formula	symmetry	case	functional	quadrupole coupling eQVzz/h of ⁶⁹Ga [MHz]	net spin on the atom (in its Voronoi cell) [electrons]
wurtzite GaN	P63mc	As on N's site next to Mn on Ga's site, charge 0, spin 2, about C3v symmetry, nucleus: Ga with 4 N at 1.94 to 2.01 Å, 4.55 Å from the atom with the most spin	DD-PBE0 on HSE06 geometries	14.1	0.002
β-gallium oxide	C2/m, no. 12	Hf-Zn pair (Hf_{Ga}–Zn_{Ga}), charge +1, spin 1/2, on the Ga site with 4 O at a mean 1.84 Å and the Ga site with 6 O at a mean 2.00 Å, about C1 symmetry, nucleus: Ga with 4 O at 1.81 to 1.90 Å, 1.9 Å from the atom with the most spin	r2SCAN on HSE06 geometries	25.8	-0.005